- ordered GaP0.125As0.875 [#146]: HISS computed widest gap near the Fermi level 0.414 eV, computed gap between filled and empty levels 0.414 eV
- ZnO [Pbca], neutral Zn interstitial, 32-atom cell: v2-sregTM computed widest gap near the Fermi level 0.932 eV, computed gap between filled and empty levels 0.932 eV [expt.: undoped ZnO (hexagonal, P63mc): band gap = 3.35 eV]
- Al8N7P [Cm], As substituting for N (site 1 of 7), 1 in 14: HSEsol computed widest gap near the Fermi level 1.212 eV, computed gap between filled and empty levels 1.212 eV
- AgIn2AsS2 [#119]: hybrid DFT (HSE06) computed widest gap near the Fermi level 0.799 eV, computed gap between filled and empty levels 0.799 eV